Calculated properties

Si<sub>3</sub>H<sub>8</sub>* → SiH<sub>3</sub>SiH<sub>2</sub>SiH<sub>2</sub>* + H* on CsCl-type RuSi(110), Ru/Si termination, 3.1 PF<sub>3</sub> per nm² precoverage, periodic surface cell of 0.97 square nanometres; harmonic transition-state theory on rev-vdW-DF2 (remark: this method missed its lab check on clean surfaces' barriers; an adsorbate has partly split; it may split as it lands); log10 of the forward rate constant in s⁻¹ (200 °C) 13.0; log10 of the forward rate constant in s⁻¹ (300 °C) 12.8; log10 of the forward rate constant in s⁻¹ (400 °C) 12.7